Simulation summary

With CHGNet 0.3.0 (machine-learned potential), we obtain for ZrTi3NbN5 [I4mm, tetragonal] (+1.2% biaxial strain in the (001) plane) a ΔE vs. the undeformed cell of 2.832 meV per atom and an average in-plane stress (tensile positive) of 3.606 GPa.
Calculations on Fe5Co2 [Fmmm] (+0.8% biaxial strain in the (001) plane) with EAM (force field) yield a ΔE vs. the undeformed cell of 1.553 meV per atom and an average in-plane stress (tensile positive) of 2.654 GPa.
With LDA, we obtain for Ti3MoSi4 [Pmmm, orthorhombic] (-2.25% biaxial strain in the (010) plane) (remark: doubtful) a ΔE vs. the undeformed cell of 14.57 meV per atom.
Calculations on gamma-Ge3N4 [Fd-3m, cubic] (+0.75% biaxial strain in the (001) plane) with PET-MAD-S 1.6 (machine-learned potential) yield a ΔE vs. the undeformed cell of 1.322 meV per atom and an average in-plane stress (tensile positive) of 2.873 GPa.
With PBEsol, we obtain for Sn3GeO8 [Pmmm] (-1.5% biaxial strain in the (001) plane, other dimensions held) (remark: doubtful) a ΔE vs. the undeformed cell of 10.41 meV per atom.
Calculations on gamma′-Fe3PdN (+3% biaxial strain in the (001) plane) with MACE-MPA-0 (machine-learned potential) yield a ΔE vs. the undeformed cell of 14.28 meV per atom and an average in-plane stress (tensile positive) of 6.451 GPa.
With PBEsol, we obtain for LiAlPI [P63mc, hexagonal] (+2% biaxial strain in the (0001) plane) a ΔE vs. the undeformed cell of 3.596 meV per atom and an average in-plane stress (tensile positive) of 1.105 GPa.
With GFN1-xTB (tight binding), we obtain for ordered AlP0.5As0.5 [R3m, rhombohedral] (+0.5% biaxial strain in the (0001) plane) a ΔE vs. the undeformed cell of 0.481 meV per atom and an average in-plane stress (tensile positive) of 0.714 GPa.
With PET-OMat-S (machine-learned potential), we obtain for Cd3Mg4O7 [Imm2, orthorhombic] (-1% uniaxial strain along [010]) a ΔE vs. the undeformed cell of 0.436 meV per atom and a uniaxial stress σ (positive in tension) of -0.987 GPa.
With PBE, we obtain for an isolated sheet of SnSb2Te4 (-0.8% biaxial strain in its plane) a ΔE vs. the undeformed cell of 1.184 meV per atom and an avg. in-plane σ2D (tension > 0) of -0.812 N/m.
Calculations on InGa3Al2P2As4 [P1] (+2% uniaxial strain along [100], other dimensions held) with GFN1-xTB (tight binding) yield a ΔE vs. the undeformed cell of 3.065 meV per atom and a uniaxial stress σ (positive in tension) of 2.115 GPa.
Calculations on Ag6STeI2 [C2, monoclinic] (-2.25% uniaxial strain along [001]) with PET-OMAD-S (machine-learned potential) yield a ΔE vs. the undeformed cell of 0.712 meV per atom and a uniaxial stress σ (positive in tension) of -0.430 GPa.
With PBEsol, we obtain for GeSi2 [P-3m1, trigonal] (-3.6% biaxial strain in the (0001) plane, other dimensions held) a ΔE vs. the undeformed cell of 40.34 meV per atom and an average in-plane stress (tensile positive) of -9.014 GPa.
Calculations on ordered Mg0.5Cd0.5Sn0.5Ge0.5O3 [R3, rhombohedral] (+2% uniaxial strain along [1-100], other dimensions held) with PET-MAD-S 1.6 (machine-learned potential) yield a ΔE vs. the undeformed cell of 4.493 meV per atom and a uniaxial stress σ (positive in tension) of 6.476 GPa.
With PBE+D3(BJ), we obtain for ordered InP0.25As0.75 [R3m, rhombohedral] (+3% biaxial strain in the (0001) plane) a ΔE vs. the undeformed cell of 17.56 meV per atom and an average in-plane stress (tensile positive) of 3.102 GPa.
With PET-MAD-S 1.6 (machine-learned potential), we obtain for HfZr3O8 [I-42m] (+2% uniaxial strain along [110]) a ΔE vs. the undeformed cell of 3.600 meV per atom and a uniaxial stress σ (positive in tension) of 4.962 GPa.
Calculations on ordered Bi2PTe2.5Se0.5 [P3m1, trigonal] (+2% biaxial strain in the (10-10) plane, other dimensions held) with PBEsol yield a ΔE vs. the undeformed cell of 7.169 meV per atom and an average in-plane stress (tensile positive) of 1.839 GPa.
With B3LYP, we obtain for 3C-SiC [F-43m] (+2.4% shear strain between [001] and [110]) (remark: doubtful: it includes the strain energy of another functional's geometry) a ΔE vs. the undeformed cell of 4.820 meV per atom.
Calculations on stannite-type Cu2CdSnSe4 (-0.5% biaxial strain in the (001) plane) with LDA yield a ΔE vs. the undeformed cell of 0.256 meV per atom and an average in-plane stress (tensile positive) of -0.349 GPa.
With rigid-ion Morse (force field), we obtain for TiO2 [P3221, trigonal] (+1.5% biaxial strain in the (0001) plane) a ΔE vs. the undeformed cell of 2.028 meV per atom and an average in-plane stress (tensile positive) of 1.127 GPa.
With PET-OMAD-S (machine-learned potential), we obtain for MoB [I41/amd] (+2% biaxial strain in the (100) plane) a ΔE vs. the undeformed cell of 12.71 meV per atom and an average in-plane stress (tensile positive) of 9.748 GPa.
With MACE-MPA-0 (machine-learned potential), we obtain for ordered Ge0.9375Si0.0625 [Pm, monoclinic] (-1.5% uniaxial strain along [010]) a ΔE vs. the undeformed cell of 1.921 meV per atom and a uniaxial stress σ (positive in tension) of -1.790 GPa.
With EAM (force field), we obtain for Fe6Co5Ni [Pmmm, orthorhombic] (+1.6% uniaxial strain along [010]) a ΔE vs. the undeformed cell of 0.582 meV per atom and a uniaxial stress σ (positive in tension) of 1.035 GPa.
With PET-OMAD-S (machine-learned potential), we obtain for wurtzite ZnS (-3% uniaxial strain along [1-100]) a ΔE vs. the undeformed cell of 5.171 meV per atom and a uniaxial stress σ (positive in tension) of -2.786 GPa.